When aqueous-phase [MoF(H2O)5]2+ (spin-3/2 octahedral complex) is calculated with ωB97M-V/SMD//B3LYP-D4 with no outer waters, the Wiberg bond order of the Mo–F bond is 0.59, the smallest Wiberg bond order among the Mo–OH2 bonds is 0.31 and the largest Wiberg index between molybdenum and any aqua ligand is 0.35.

When [MoF(OH)3(H2O)2]⁰(aq) (distorted octahedral, triplet) is calculated with ωB97M-V/SMD//B3LYP-D4 with no outer waters, the Wiberg bond order of the Mo–F bond is 0.55, the lowest Wiberg index between molybdenum and a hydroxo ligand is 0.73, the largest Wiberg index between molybdenum and any coordinated OH⁻ is 0.84, the smallest Wiberg bond order among the Mo–OH2 bonds is 0.22 and the largest Wiberg index between molybdenum and any aqua ligand is 0.29.